Q: What does DFT (PBEsol) give for Pb₂GaNbO₆ (space group No. 123) (+1% biaxial strain in (100), no Poisson relaxation)?
A: The ⟨d_NN⟩ is 2.118 Å, the shortest O–neighbor distance in the first coordination shell is 1.977 Å and the longest O bond length in the first coordination shell is 2.030 Å.

Q: What does MACE-MPA-0 (machine-learned potential) give for HfNi2Sb (space group P63/mmc) (+3% biaxial strain in the (11-20) plane, other dimensions held)?
A: The E(ε) − E(0) is 24.91 meV per atom and the direction-averaged in-plane stress σ_ip (positive for tension) is 7.540 GPa.

Task: estimate the DFT-LDA result for SnCdSe2 (space group P4mm).
Answer: volume 24.7 Å^3/atom

Task: estimate the SevenNet-0 (machine-learned potential) result for Pb2BiTaO6 (space group Pmm2) (remark: doubtful: it includes the strain energy of another functional's geometry).
Answer: formation energy per atom -1.75 eV per atom

Q: What does r2SCAN meta-GGA give for Y₃ScO₆ (space group No. 156)?
A: The lattice constant a is 3.599 Å, the cell parameter along the c axis is 11.53 Å, the D_calc is 5.234 g/cm^3, the ⟨d_NN⟩ is 2.219 Å and the min. NN distance for Sc is 2.098 Å.

Q: What does DFT (PBE) give for SnPtS₄ (space group No. 10) (remark: doubtful: it includes the strain energy of another functional's geometry)?
A: The formation energy per atom is -0.37 eV per atom.

Task: estimate the PET-OMat-S (machine-learned potential) result for GeSc₂S₄ (space group No. 119).
Answer: lowest optical-branch frequency at the BZ center (negative for an imaginary mode) -31.69 1/cm

Q: What does PET-OMat-S (machine-learned potential) give for FeCoB2 (space group Pmn21)?
A: The lowest optical-branch frequency at the BZ center (negative for an imaginary mode) is 188.8 1/cm.